Simulation summary

compound & space group & system & functional & DOS within ~0.2 eV of E$_F$ [states/eV per atom] \\
\hline
Pd$_2$RuHf$_3$(110) surface & P4/mmm & d$_{slab}$ = 4.5 Å & r²SCAN+SOC & 0.742 \\